First-principles data

| Compound | Symmetry | System | Theory | DOS near E$_F$ (about ±0.2 eV) [states/eV per atom] |
|---|---|---|---|---|
| cubic Ga$_2$NSc$_6$ | No. 225 | -0.5% biaxial strain in the (001) plane | OFR2 | 0.928 |